Compound, Symmetry, System, Method, Wave-like tunneling fraction of κL at 300 K from the Boltzmann transport equation with a machine learning potential [%], "Γ_4ph/Γ_total of heat-carrying modes (300 K, BTE, ML potential) [%]", "Phonon mean free path at 50% cumulative lattice thermal conductivity at 300 K (BTE, machine-learning potential) [nm]", BTE-calculated a-axis lattice thermal conductivity κL at T = 300 K using a machine learning potential (MLP) [W/m·K], MLIP-based phonon thermal conductivity in the b direction at 300 K from Boltzmann transport theory [W/m·K], Lattice thermal conductivity κL in the c direction at 300 K from the phonon BTE with a machine learning interatomic potential [W/m·K]
Ag2CdGeS4, I-42m, temperature: 300, "Boltzmann equation in PET-MAD, on a structure that the potential relaxed and DFT didn't", 24.65, 35.3, 5.2, 0.64, 0.64, 0.47